An isolated sheet of TaWSe4 (at the lattice parameters of TaWS4) was studied in DFT-PBE, where its work function equals 5.27 eV.